{"compound": "beta-silicon nitride", "space_group": "#176", "system": "P_{Si}–O_{i} pair, net spin 0 μB at charge +1 and 1 μB at charge 0, in a metastable form at charge +1", "method": "HISS + one-dimensional multiphonon theory with HSE06 coupling", "remark": "it has rearranged away from the named sites; a lower electronic state was found; the pair isn't bound at some charges; the carrier changes its orbital on the way; one vibration describes it poorly; such values missed their lab check badly, and real capture can be far faster", "hole trapping cross-section at 300 K, direct multiphonon mechanism, trap charge 0 before capture [cm²]": 6.2e-24}
{"compound": "4H-silicon carbide", "space_group": "#186", "system": "C_{i}–O_{i} pair, net spin 0 μB at charge 0 and 1 μB at charge -1, in a metastable form at charge 0", "method": "HSE06 + one-dimensional multiphonon theory", "remark": "other routes probably dominate; such values missed their lab check badly, and real capture can be far faster", "hole trapping cross-section at 300 K, direct multiphonon mechanism, trap charge -1 before capture [cm²]": 2.7e-20, "hole trapping cross-section at 150 K, direct multiphonon mechanism, trap charge -1 before capture [cm²]": 3.6e-20, "hole trapping cross-section at 450 K, direct multiphonon mechanism, trap charge -1 before capture [cm²]": 4.2e-20, "hole capture coefficient Cp at 300 K by direct multiphonon capture, initial charge state -1 [cm³/s]": 2.5e-13, "apparent activation energy Eσ for hole capture at charge -1, from the cross-section near 300 K [eV]": 0.01}
{"compound": "wurtzite gallium nitride", "space_group": "#186", "system": "Li_{Ga}–O_{N} pair, net spin 2 μB at charge +1 and 1 μB at charge 0", "method": "HSE06 + one-dimensional multiphonon theory", "remark": "the carrier changes its orbital on the way; from an extrapolated curve; such values missed their lab check badly, and real capture can be far faster", "hole trapping cross-section at 300 K, direct multiphonon mechanism, trap charge 0 before capture [cm²]": 1.2e-16, "hole trapping cross-section at 150 K, direct multiphonon mechanism, trap charge 0 before capture [cm²]": 7.3e-17, "hole trapping cross-section at 450 K, direct multiphonon mechanism, trap charge 0 before capture [cm²]": 1.7e-16, "hole capture coefficient Cp at 300 K by direct multiphonon capture, initial charge state 0 [cm³/s]": 1.2e-09, "apparent activation energy Eσ for hole capture at charge 0, from the cross-section near 300 K [eV]": 0.02}